DFT results

At2CY2 in P-3m1, #164 was studied in HSE06+D3(BJ), where its calculated band gap equals 0.78 eV.

Ge4Pt3Si in Pm, #6 was studied in OFR2, where its density of states within about 0.2 eV of the Fermi level equals 0.314 states/eV per atom.

FeNi4Pd3 in Immm, #71 was studied in PET-OMat-S (machine-learned potential), where its formation energy equals -0.01 eV per atom.

ScV2 in P6/mmm, #191 (+3% biaxial strain in the (0001) plane) was studied in hybrid DFT (HSE06), where its density of states within about 0.2 eV of the Fermi level equals 0.559 states/eV per atom, its mean Fermi velocity equals 3.991 10⁵ m/s, its energy relative to the unstrained cell equals 25.65 meV/atom and its mean in-plane stress, positive in tension equals 7.963 GPa.

CdO7S2 in P-1, #2 was studied in DD-PBE0, where its calculated band gap equals 8.82 eV.

NaHS in Aem2 (on the lattice of AgHS) was studied in DFT (LDA), where its mean electron effective mass equals 0.34 electron masses.

Within DFT (r2SCAN), AlAs7Ga2In5P in Pm, #6 (-3% biaxial strain in the (100) plane) is found to have an energy relative to the unstrained cell of 19.71 meV/atom and a mean in-plane stress, positive in tension of -4.090 GPa.

Within DFT (r2SCAN), KAg3CdC6N6 in P312 is found to have a volume of 19.8 Å³ per atom.

MoO6Y3 in R-3, #148 (+3% biaxial strain in the (10-10) plane) was studied in DFT (PBEsol) (remark: doubtful: a missing or small moment may come from starting with too little spin, or none), where its calculated band gap equals 0.00 eV.

Within DFT (r2SCAN), InSc2Se in P63/mmc, #194 is found to have a density of states within about 0.2 eV of the Fermi level of 0.567 states/eV per atom, a shear modulus (Hill average) of 43.20 GPa, a Young's modulus (Hill average) of 108.5 GPa, an elastic constant C11 of 114.6 GPa, an elastic constant C12 of 41.34 GPa and an elastic constant C13 of 58.36 GPa.

Within SevenNet-0 (machine-learned potential), CeOPPt in P4/nmm, #129 is found to have a formation energy of -1.90 eV per atom.

Ru4Cu2NiAl7 in C2/m was studied in PET-OMat-S (machine-learned potential), where its bulk modulus equals 168 GPa.